Calculated properties

When Fe$_2$In$_2$O$_7$ [Fd$\bar{3}$m] is calculated with r2SCAN+U, the elastic constant C$_{11}$ is 337 GPa, the elastic constant C$_{12}$ is 128 GPa and the elastic constant C$_{44}$ is 32.6 GPa.